Relaxed structures from a DFT study of SiH3 adsorbed on Co/Si-terminated CoSi(100) precovered with 2.6 acac per nm²

They can include metastable forms and reference structures, such as a clean host or a free molecule. Learned potentials proposed many of the starting structures, and made any amorphous part.

A slab (C20Co64H31O8Si65), relaxed in rev-vdW-DF2 with the first 64 atoms held:
188
Lattice="12.4992 0 0 0 12.4992 0 0 0 25" pbc="T T F"
Co 0 2.219 6
Co 6.25 2.219 6
Co 3.125 5.344 6
Co 9.374 5.344 6
Co 0 8.469 6
Co 6.25 8.469 6
Co 3.125 11.594 6
Co 9.374 11.594 6
Si 0.983 0 6.055
Si 7.232 0 6.055
Si 4.107 3.125 6.055
Si 10.357 3.125 6.055
Si 0.983 6.25 6.055
Si 7.232 6.25 6.055
Si 4.107 9.374 6.055
Si 10.357 9.374 6.055
Si 4.687 0.58 6.874
Si 10.937 0.58 6.874
Co 2.468 1.562 6.929
Co 8.718 1.562 6.929
Si 1.562 3.704 6.874
Si 7.812 3.704 6.874
Co 5.593 4.687 6.929
Co 11.842 4.687 6.929
Si 4.687 6.829 6.874
Si 10.937 6.829 6.874
Co 2.468 7.812 6.929
Co 8.718 7.812 6.929
Si 1.562 9.954 6.874
Si 7.812 9.954 6.874
Co 5.593 10.937 6.929
Co 11.842 10.937 6.929
Co 4.687 2.468 8.21
Co 10.937 2.468 8.21
Co 1.562 5.593 8.21
Co 7.812 5.593 8.21
Co 4.687 8.718 8.21
Co 10.937 8.718 8.21
Co 1.562 11.842 8.21
Co 7.812 11.842 8.21
Si 0.58 1.562 8.264
Si 6.829 1.562 8.264
Si 3.704 4.687 8.264
Si 9.954 4.687 8.264
Si 0.58 7.812 8.264
Si 6.829 7.812 8.264
Si 3.704 10.937 8.264
Si 9.954 10.937 8.264
Co 5.344 0 9.139
Co 11.594 0 9.139
Si 3.125 0.983 9.084
Si 9.374 0.983 9.084
Co 2.219 3.125 9.139
Co 8.469 3.125 9.139
Si 0 4.107 9.084
Si 6.25 4.107 9.084
Co 5.344 6.25 9.139
Co 11.594 6.25 9.139
Si 3.125 7.232 9.084
Si 9.374 7.232 9.084
Co 2.219 9.374 9.139
Co 8.469 9.374 9.139
Si 0 10.357 9.084
Si 6.25 10.357 9.084
Co 0.043 2.243 10.411
Co 6.267 2.228 10.432
Co 3.134 5.348 10.435
Co 9.387 5.361 10.415
Co 0.007 8.46 10.414
Co 6.252 8.471 10.413
Co 3.147 11.592 10.413
Co 9.375 11.581 10.429
Si 7.231 -0.001 10.49
Si 4.114 3.123 10.505
Si 10.373 3.142 10.463
Si 0.981 6.244 10.525
Si 7.223 6.252 10.501
Si 4.095 9.355 10.484
Si 10.361 9.356 10.493
Si 0.995 12.494 10.461
Si 4.705 0.553 11.317
Si 10.964 0.561 11.286
Co 2.489 1.527 11.325
Co 8.73 1.515 11.298
Si 1.608 3.697 11.329
Si 7.828 3.681 11.288
Si 4.682 6.777 11.334
Si 10.936 6.814 11.33
Co 8.697 7.823 11.342
Si 1.557 9.912 11.31
Si 7.819 9.963 11.277
Co 5.609 10.93 11.305
Co 11.863 10.906 11.322
Co 5.598 4.653 11.408
Co 11.866 4.691 11.376
Co 2.449 7.79 11.366
Co 11.009 2.484 12.513
Co 1.578 11.819 12.538
Co 4.727 2.418 12.595
Co 7.845 5.575 12.592
Co 4.672 8.654 12.577
Co 10.94 8.678 12.605
Si 9.962 4.696 12.747
Co 1.598 5.596 12.665
Co 7.884 11.833 12.715
Si 0.595 1.537 12.753
Si 6.857 1.547 12.845
Si 6.842 7.733 12.84
Si 3.692 10.904 12.78
Si 10.039 10.866 12.757
Si 3.712 4.639 12.878
Si 0.563 7.756 12.909
Si 6.219 10.184 13.341
Si 9.505 0.949 13.399
Co 8.558 3.034 13.361
Co 11.612 12.431 13.437
Si 3.199 0.839 13.54
Co 2.239 2.975 13.467
Co 5.346 6.14 13.548
Co 2.216 9.296 13.47
Co 8.426 9.356 13.474
Co 5.369 12.334 13.491
Si 0.144 4.01 13.567
Si 6.464 3.968 13.606
Co 11.473 6.169 13.577
Si 9.361 7.188 13.602
Si 0.059 10.281 13.569
Si 3.183 7.155 13.66
Si 8.199 11.105 14.914
H 8.521 9.432 15.054
H 9.617 3.309 15.175
O 12.107 3.989 15.203
C 11.071 4.927 15.168
O 6.235 4.082 15.308
C 5.227 5.063 15.341
O 5.382 0.236 15.375
O 1.88 2.674 15.368
O 2.187 9.594 15.378
O 11.723 12.482 15.386
C 3.045 0.631 15.528
O 9.223 7.167 15.483
O 3.393 7.272 15.493
C 12.381 10.189 15.55
C 5.635 6.426 15.594
H 3.893 3.473 15.687
C 9.812 4.265 15.717
H 8.911 4.883 15.704
C 11.417 6.274 15.669
H 4.757 9.56 15.749
H 9.386 11.617 15.682
H 2.658 12.105 15.703
H 6.676 6.64 15.85
C 4.675 7.429 15.806
H 11.653 9.39 15.802
H 3.102 5.049 15.939
H 7.12 11.155 15.953
C 4.438 0.64 16.085
C 2.12 1.667 16.066
C 4.034 4.489 16.056
C 10.346 7.077 16.131
C 1.212 9.786 16.131
C 11.864 11.486 16.127
H 12.38 6.363 16.185
C 5.052 8.735 16.422
H 6.128 8.791 16.63
H 10.037 3.962 16.758
H 4.292 4.44 17.132
H 0.36 1.74 17.257
H 9.934 8.804 17.335
C 1.441 1.588 17.404
C 10.374 7.799 17.441
H 4.487 8.875 17.359
C 4.75 1.109 17.473
H 4.458 2.165 17.587
C 1.443 9.537 17.6
C 11.461 11.626 17.57
H 10.885 0.052 17.697
H 5.825 1.011 17.664
H 1.997 8.59 17.696
H 1.629 0.635 17.915
H 11.386 7.85 17.862
H 10.851 10.767 17.887
H 1.797 2.411 18.044
H 2.077 10.33 18.031
H 4.178 0.53 18.217
H 9.735 7.248 18.154
H 0.513 9.483 18.175
H 12.338 11.662 18.235

A slab (C20Co64H31O8Si65), relaxed in rev-vdW-DF2 with the first 64 atoms held:
188
Lattice="12.4992 0 0 0 12.4992 0 0 0 25" pbc="T T F"
Co 0 2.219 6
Co 6.25 2.219 6
Co 3.125 5.344 6
Co 9.374 5.344 6
Co 0 8.469 6
Co 6.25 8.469 6
Co 3.125 11.594 6
Co 9.374 11.594 6
Si 0.983 0 6.055
Si 7.232 0 6.055
Si 4.107 3.125 6.055
Si 10.357 3.125 6.055
Si 0.983 6.25 6.055
Si 7.232 6.25 6.055
Si 4.107 9.374 6.055
Si 10.357 9.374 6.055
Si 4.687 0.58 6.874
Si 10.937 0.58 6.874
Co 2.468 1.562 6.929
Co 8.718 1.562 6.929
Si 1.562 3.704 6.874
Si 7.812 3.704 6.874
Co 5.593 4.687 6.929
Co 11.842 4.687 6.929
Si 4.687 6.829 6.874
Si 10.937 6.829 6.874
Co 2.468 7.812 6.929
Co 8.718 7.812 6.929
Si 1.562 9.954 6.874
Si 7.812 9.954 6.874
Co 5.593 10.937 6.929
Co 11.842 10.937 6.929
Co 4.687 2.468 8.21
Co 10.937 2.468 8.21
Co 1.562 5.593 8.21
Co 7.812 5.593 8.21
Co 4.687 8.718 8.21
Co 10.937 8.718 8.21
Co 1.562 11.842 8.21
Co 7.812 11.842 8.21
Si 0.58 1.562 8.264
Si 6.829 1.562 8.264
Si 3.704 4.687 8.264
Si 9.954 4.687 8.264
Si 0.58 7.812 8.264
Si 6.829 7.812 8.264
Si 3.704 10.937 8.264
Si 9.954 10.937 8.264
Co 5.344 0 9.139
Co 11.594 0 9.139
Si 3.125 0.983 9.084
Si 9.374 0.983 9.084
Co 2.219 3.125 9.139
Co 8.469 3.125 9.139
Si 0 4.107 9.084
Si 6.25 4.107 9.084
Co 5.344 6.25 9.139
Co 11.594 6.25 9.139
Si 3.125 7.232 9.084
Si 9.374 7.232 9.084
Co 2.219 9.374 9.139
Co 8.469 9.374 9.139
Si 0 10.357 9.084
Si 6.25 10.357 9.084
Co 0.011 2.228 10.412
Co 6.255 2.218 10.417
Co 3.139 5.336 10.438
Co 9.391 5.339 10.423
Co 0.027 8.478 10.411
Co 6.271 8.485 10.423
Co 3.135 11.593 10.429
Co 9.381 11.595 10.417
Si 7.214 -0.001 10.509
Si 4.114 3.108 10.499
Si 10.35 3.133 10.495
Si 0.991 6.234 10.476
Si 7.242 6.233 10.499
Si 4.12 9.386 10.481
Si 10.362 9.382 10.466
Si 0.985 12.498 10.506
Si 4.678 0.543 11.338
Si 10.938 0.564 11.3
Co 8.712 1.525 11.308
Si 1.567 3.704 11.291
Si 7.811 3.686 11.293
Co 5.642 4.659 11.333
Co 11.855 4.708 11.346
Si 4.75 6.812 11.294
Si 10.928 6.795 11.324
Co 2.487 7.777 11.296
Co 8.725 7.762 11.301
Si 1.599 9.922 11.32
Si 7.82 9.951 11.28
Co 2.444 1.562 11.355
Co 5.593 10.922 11.403
Co 11.859 10.931 11.365
Co 10.963 8.693 12.507
Co 4.695 2.417 12.601
Co 10.942 2.435 12.569
Co 7.874 5.591 12.627
Co 4.73 8.728 12.57
Co 1.589 11.802 12.627
Co 7.841 11.867 12.617
Co 1.643 5.56 12.707
Si 0.565 7.76 12.674
Si 3.821 4.583 12.766
Si 6.863 7.814 12.842
Si 3.672 10.845 12.849
Si 9.967 10.96 12.775
Si 0.594 1.496 12.871
Si 6.815 1.528 12.894
Si 9.994 4.701 12.923
Co 8.479 3.072 13.329
Si 3.279 7.104 13.347
Co 8.526 9.33 13.309
Si 12.468 3.974 13.412
Co 2.198 3.09 13.477
Co 5.38 6.144 13.457
Si 0.123 10.267 13.54
Co 11.547 12.428 13.519
Si 3.129 0.909 13.602
Si 9.409 0.943 13.567
Co 11.685 6.165 13.608
Si 9.415 7.194 13.559
Co 2.161 9.104 13.564
Si 6.452 10.263 13.601
Co 5.242 12.399 13.556
Si 6.36 4.012 13.65
Si 2.032 4.821 14.919
H 11.611 8.366 14.9
H 2.305 3.141 15.05
O 12.169 10.265 15.205
C 11.173 11.244 15.224
O 5.418 6.643 15.35
O 9.559 7.124 15.272
C 11.944 7.401 15.289
H 9.57 9.772 15.297
O 6.136 10.402 15.289
C 5.037 11.278 15.279
O 9.531 1.16 15.386
O 6.076 3.749 15.385
O 1.651 8.322 15.36
O 3.049 0.924 15.479
C 10.83 6.545 15.521
H 3.783 9.552 15.542
C 11.651 0.051 15.605
C 5.306 0.189 15.597
H 11.318 3.167 15.692
H 3.234 5.349 15.66
C 10.801 1.139 15.801
C 9.899 10.688 15.828
H 2.895 11.079 15.807
C 0.748 7.627 15.918
C 3.86 10.576 15.929
H 9.072 11.405 15.856
H 0.182 0.137 15.962
H 6.291 0.415 16.017
H 0.962 4.863 15.966
C 4.198 0.952 16.076
H 8.337 2.663 16.3
H 9.917 4.791 16.317
C 6.841 4.177 16.392
C 6.071 6.574 16.424
C 11.299 2.366 16.456
C 10.691 5.517 16.596
H 11.631 4.998 16.809
H 6.358 8.659 16.802
H 12.309 2.238 16.865
H 4.35 2.872 16.939
C 6.859 5.463 16.863
H 10.146 10.371 16.858
C 7.66 3.113 17.044
H 4.087 10.498 17.009
H 10.607 2.694 17.246
C 4.248 1.825 17.282
C 5.974 7.772 17.333
H 7.018 2.291 17.394
C 1.02 7.265 17.354
H 10.346 6.03 17.515
H 2.083 7.018 17.488
H 4.912 7.974 17.544
H 7.473 5.639 17.747
H 0.39 6.448 17.718
H 3.293 1.751 17.821
H 8.24 3.499 17.892
H 5.08 1.581 17.951
H 0.802 8.162 17.96
H 6.515 7.633 18.276

A slab (C20Co64H31O8Si65), relaxed in rev-vdW-DF2 with the first 64 atoms held:
188
Lattice="12.4992 0 0 0 12.4992 0 0 0 25" pbc="T T F"
Co 0 2.219 6
Co 6.25 2.219 6
Co 3.125 5.344 6
Co 9.374 5.344 6
Co 0 8.469 6
Co 6.25 8.469 6
Co 3.125 11.594 6
Co 9.374 11.594 6
Si 0.983 0 6.055
Si 7.232 0 6.055
Si 4.107 3.125 6.055
Si 10.357 3.125 6.055
Si 0.983 6.25 6.055
Si 7.232 6.25 6.055
Si 4.107 9.374 6.055
Si 10.357 9.374 6.055
Si 4.687 0.58 6.874
Si 10.937 0.58 6.874
Co 2.468 1.562 6.929
Co 8.718 1.562 6.929
Si 1.562 3.704 6.874
Si 7.812 3.704 6.874
Co 5.593 4.687 6.929
Co 11.842 4.687 6.929
Si 4.687 6.829 6.874
Si 10.937 6.829 6.874
Co 2.468 7.812 6.929
Co 8.718 7.812 6.929
Si 1.562 9.954 6.874
Si 7.812 9.954 6.874
Co 5.593 10.937 6.929
Co 11.842 10.937 6.929
Co 4.687 2.468 8.21
Co 10.937 2.468 8.21
Co 1.562 5.593 8.21
Co 7.812 5.593 8.21
Co 4.687 8.718 8.21
Co 10.937 8.718 8.21
Co 1.562 11.842 8.21
Co 7.812 11.842 8.21
Si 0.58 1.562 8.264
Si 6.829 1.562 8.264
Si 3.704 4.687 8.264
Si 9.954 4.687 8.264
Si 0.58 7.812 8.264
Si 6.829 7.812 8.264
Si 3.704 10.937 8.264
Si 9.954 10.937 8.264
Co 5.344 0 9.139
Co 11.594 0 9.139
Si 3.125 0.983 9.084
Si 9.374 0.983 9.084
Co 2.219 3.125 9.139
Co 8.469 3.125 9.139
Si 0 4.107 9.084
Si 6.25 4.107 9.084
Co 5.344 6.25 9.139
Co 11.594 6.25 9.139
Si 3.125 7.232 9.084
Si 9.374 7.232 9.084
Co 2.219 9.374 9.139
Co 8.469 9.374 9.139
Si 0 10.357 9.084
Si 6.25 10.357 9.084
Co 0.007 2.221 10.419
Co 6.26 2.223 10.418
Co 3.142 5.339 10.44
Co 9.395 5.344 10.431
Co 0.026 8.464 10.412
Co 6.273 8.482 10.43
Si 10.36 9.364 10.45
Co 3.128 11.593 10.435
Co 9.376 11.595 10.402
Si 0.987 0.008 10.501
Si 7.212 0.008 10.481
Si 4.113 3.11 10.492
Si 10.353 3.123 10.517
Si 0.995 6.23 10.479
Si 7.249 6.245 10.509
Si 4.12 9.381 10.485
Si 4.678 0.54 11.335
Si 10.945 0.558 11.3
Co 8.72 1.528 11.307
Si 1.565 3.696 11.293
Si 7.822 3.69 11.293
Co 5.645 4.667 11.336
Si 4.748 6.819 11.305
Si 10.934 6.784 11.331
Co 2.492 7.79 11.308
Co 8.725 7.796 11.346
Si 1.597 9.931 11.314
Si 7.821 9.938 11.303
Co 11.853 10.937 11.293
Co 2.438 1.555 11.367
Co 11.862 4.696 11.35
Co 5.581 10.915 11.396
Co 10.955 8.683 12.517
Co 4.69 2.419 12.584
Co 10.937 2.372 12.616
Co 7.876 5.588 12.634
Co 4.738 8.739 12.588
Co 1.577 11.815 12.641
Co 7.807 11.859 12.556
Co 1.656 5.556 12.713
Si 0.577 7.726 12.674
Si 9.936 10.971 12.656
Si 3.818 4.592 12.751
Si 0.576 1.455 12.924
Si 6.81 1.529 12.879
Si 9.999 4.679 12.919
Si 6.883 7.824 12.867
Si 3.667 10.855 12.855
Co 8.481 3.056 13.342
Si 12.474 3.954 13.417
Si 3.267 7.14 13.371
Co 8.588 9.362 13.437
Si 0.027 10.239 13.363
Co 2.203 3.078 13.47
Co 5.375 6.165 13.469
Co 5.256 12.396 13.546
Si 3.147 0.918 13.615
Si 9.342 0.894 13.585
Si 6.35 3.999 13.601
Co 11.697 6.151 13.606
Si 9.423 7.168 13.605
Co 2.08 9.152 13.598
Si 6.453 10.273 13.605
Co 11.536 12.295 13.598
Si 2.088 4.801 14.912
H 11.608 8.332 14.905
H 2.296 3.11 15.039
O 9.241 9.904 15.23
O 9.429 0.604 15.293
O 6.04 3.81 15.33
O 9.594 6.993 15.313
C 11.958 7.384 15.335
O 6.128 10.39 15.286
C 5.05 11.285 15.283
C 10.802 0.305 15.392
O 5.464 6.629 15.387
O 1.618 8.385 15.427
O 3.115 0.96 15.493
C 10.885 6.448 15.503
C 11.193 11.401 15.455
C 5.359 0.188 15.588
H 3.308 5.287 15.648
H 3.76 9.589 15.566
H 8.562 2.872 15.699
H 11.422 2.324 15.793
H 2.915 11.141 15.843
C 10.198 10.368 15.872
H 6.361 0.386 15.984
H 1.03 4.862 15.961
C 0.756 7.612 15.957
C 3.868 10.611 15.951
H 12.128 11.273 16.017
C 4.285 0.996 16.057
H 10.12 4.548 16.098
H 0.136 1.092 16.248
C 11.559 1.318 16.215
C 6.967 4.169 16.228
C 6.206 6.549 16.403
C 10.825 5.301 16.471
C 7.934 3.096 16.592
H 11.799 4.823 16.628
H 7.424 2.15 16.819
C 7.026 5.426 16.761
H 6.781 8.57 16.778
H 4.314 2.956 16.852
H 4.112 10.528 17.027
H 11.158 1.323 17.247
C 4.389 1.918 17.222
C 6.24 7.76 17.298
C 10.361 9.879 17.293
H 8.596 3.375 17.421
H 10.441 5.67 17.442
H 2.123 6.772 17.393
C 1.089 7.143 17.352
H 9.782 8.958 17.433
H 5.215 8.127 17.454
H 11.421 9.71 17.536
H 7.752 5.593 17.556
H 0.398 6.379 17.722
H 5.327 1.796 17.775
H 3.532 1.747 17.891
H 1.029 8.019 18.021
H 9.989 10.656 17.984
H 6.72 7.557 18.265

A slab (C20Co64H31O8Si65), relaxed in rev-vdW-DF2 with the first 64 atoms held:
188
Lattice="12.4992 0 0 0 12.4992 0 0 0 25" pbc="T T F"
Co 0 2.219 6
Co 6.25 2.219 6
Co 3.125 5.344 6
Co 9.374 5.344 6
Co 0 8.469 6
Co 6.25 8.469 6
Co 3.125 11.594 6
Co 9.374 11.594 6
Si 0.983 0 6.055
Si 7.232 0 6.055
Si 4.107 3.125 6.055
Si 10.357 3.125 6.055
Si 0.983 6.25 6.055
Si 7.232 6.25 6.055
Si 4.107 9.374 6.055
Si 10.357 9.374 6.055
Si 4.687 0.58 6.874
Si 10.937 0.58 6.874
Co 2.468 1.562 6.929
Co 8.718 1.562 6.929
Si 1.562 3.704 6.874
Si 7.812 3.704 6.874
Co 5.593 4.687 6.929
Co 11.842 4.687 6.929
Si 4.687 6.829 6.874
Si 10.937 6.829 6.874
Co 2.468 7.812 6.929
Co 8.718 7.812 6.929
Si 1.562 9.954 6.874
Si 7.812 9.954 6.874
Co 5.593 10.937 6.929
Co 11.842 10.937 6.929
Co 4.687 2.468 8.21
Co 10.937 2.468 8.21
Co 1.562 5.593 8.21
Co 7.812 5.593 8.21
Co 4.687 8.718 8.21
Co 10.937 8.718 8.21
Co 1.562 11.842 8.21
Co 7.812 11.842 8.21
Si 0.58 1.562 8.264
Si 6.829 1.562 8.264
Si 3.704 4.687 8.264
Si 9.954 4.687 8.264
Si 0.58 7.812 8.264
Si 6.829 7.812 8.264
Si 3.704 10.937 8.264
Si 9.954 10.937 8.264
Co 5.344 0 9.139
Co 11.594 0 9.139
Si 3.125 0.983 9.084
Si 9.374 0.983 9.084
Co 2.219 3.125 9.139
Co 8.469 3.125 9.139
Si 0 4.107 9.084
Si 6.25 4.107 9.084
Co 5.344 6.25 9.139
Co 11.594 6.25 9.139
Si 3.125 7.232 9.084
Si 9.374 7.232 9.084
Co 2.219 9.374 9.139
Co 8.469 9.374 9.139
Si 0 10.357 9.084
Si 6.25 10.357 9.084
Co 0.009 2.225 10.405
Co 6.258 2.216 10.417
Co 3.132 5.335 10.432
Co 9.388 5.347 10.421
Co 0.013 8.48 10.432
Co 6.289 8.488 10.417
Co 3.137 11.609 10.414
Co 9.381 11.579 10.43
Si 0.976 0.002 10.497
Si 4.116 3.115 10.491
Si 10.346 3.115 10.477
Si 0.981 6.249 10.492
Si 7.243 6.239 10.493
Si 4.122 9.389 10.464
Si 10.361 9.369 10.508
Si 7.227 12.484 10.517
Si 10.93 0.532 11.31
Si 4.686 0.566 11.326
Co 8.713 1.508 11.318
Co 2.45 1.574 11.334
Si 1.573 3.719 11.273
Si 7.811 3.675 11.293
Co 5.63 4.663 11.336
Co 11.854 4.685 11.302
Si 4.721 6.807 11.3
Si 10.95 6.806 11.325
Co 2.475 7.771 11.288
Co 8.737 7.769 11.344
Si 1.573 9.937 11.29
Si 7.852 9.936 11.334
Co 5.611 10.935 11.373
Co 11.849 10.908 11.402
Co 10.936 2.42 12.549
Co 4.751 8.731 12.519
Co 4.694 2.437 12.594
Co 7.849 5.572 12.613
Co 10.976 8.682 12.603
Co 1.595 11.834 12.594
Co 1.647 5.589 12.714
Co 7.843 11.845 12.656
Si 0.599 1.492 12.824
Si 3.798 4.613 12.762
Si 9.961 4.666 12.841
Si 0.607 7.816 12.836
Si 6.838 7.771 12.781
Si 3.711 10.95 12.755
Si 6.816 1.518 12.899
Si 9.957 10.885 12.866
Co 8.48 3.047 13.337
Si 12.482 3.945 13.335
Si 3.228 7.212 13.387
Co 2.292 9.3 13.366
Co 2.181 3.107 13.456
Co 11.64 6.096 13.483
Co 5.353 6.158 13.47
Co 8.476 9.223 13.478
Co 11.576 12.421 13.516
Si 3.122 0.947 13.598
Si 9.439 0.92 13.588
Si 6.353 3.998 13.613
Si 9.48 7.117 13.592
Si 0.203 10.253 13.626
Si 6.376 10.259 13.576
Co 5.238 12.425 13.554
Si 1.979 4.834 14.925
H 2.271 3.166 15.036
H 3.38 9.622 15.247
O 5.861 10.266 15.222
C 4.842 11.225 15.19
O 5.99 3.77 15.33
O 12.437 10.447 15.321
C 11.439 11.445 15.314
O 9.636 1.252 15.417
O 11.733 6.508 15.351
O 5.189 6.561 15.368
O 8.169 8.984 15.383
C 11.853 0.321 15.54
O 3.031 0.974 15.463
C 5.219 0.074 15.644
C 9.427 6.997 15.601
H 3.168 5.316 15.699
H 10.083 9.895 15.723
C 3.571 10.597 15.748
H 2.675 11.22 15.688
H 0.393 0.522 15.822
C 10.905 1.334 15.788
H 11.054 3.458 15.82
H 8.992 6.001 15.84
H 0.878 4.884 15.94
H 9.316 11.486 15.926
H 6.203 0.178 16.111
C 4.189 0.947 16.067
H 8.526 3.261 16.104
C 10.843 6.97 16.094
C 10.243 10.917 16.058
C 8.557 8.08 16.151
C 6.648 4.174 16.408
C 11.293 2.599 16.475
C 5.47 6.372 16.578
H 12.361 2.62 16.724
H 3.769 10.357 16.81
H 7.391 2.219 16.928
H 4.164 2.906 16.888
C 7.732 3.264 16.874
C 6.329 5.333 17.07
H 10.503 10.9 17.135
C 4.302 1.868 17.233
H 4.933 8.36 17.178
H 10.699 2.719 17.396
C 11.284 7.501 17.424
H 11.26 8.604 17.396
H 3.755 7.103 17.6
H 12.319 7.188 17.607
C 4.834 7.331 17.555
C 8.164 8.207 17.595
H 7.177 8.68 17.66
H 5.261 1.771 17.754
H 8.162 3.575 17.836
H 3.48 1.649 17.935
H 6.744 5.462 18.072
H 8.175 7.245 18.122
H 8.879 8.882 18.095
H 10.631 7.166 18.243
H 5.249 7.248 18.568
